DFT results

CuF6FeRb2 (space group Fm-3m); r2SCAN+U; cell volume per atom 14.4 Å^3/atom
NiHfO3 (space group R3c); DFT-PBEsol; cell volume per atom 10.9 Å^3/atom
Sr2CaAlO4F (space group P4/mbm); HSEsol; cell volume per atom 13.0 Å^3/atom
N3S2Sc6Tl2 (space group P-3m1); DFT-r2SCAN; cell volume per atom 16.1 Å^3/atom